DFT results

With rev-vdW-DF2, we obtain for a freestanding sheet of rhombohedral CdSnSeTe in R3m (layer number N = 1) (remark: doubtful) an ionization potential of 4.93 eV. With r2SCAN, we obtain for the (100) surface of KAuTe2 in P4/mbm (16.1 Å film) an ionization potential of 5.29 eV. Calculations on the (11-20) surface of rhombohedral KTlCl2 in R3m (thickness t = 4.3 Å) with HSE06 yield an ionization potential of 6.18 eV. With r2SCAN, we obtain for the (110) surface of monoclinic Li2Ta3N5 in C2/m (thickness t = 7.7 Å) an ionization potential of 2.95 eV.